First-principles data

Compound & Case & Functional & ⟨d(C–Al)⟩ over 2 Al neighbors of the defect C [angstrom] & Total spin magnetic moment [Bohr magnetons] \\
\hline
α-aluminum oxide & defect pair of Hf substituting for Al and C substituting for O (Hf(Al)–C(O)), charge -1, C1 symmetry & r²SCAN & 1.862 & 0 \\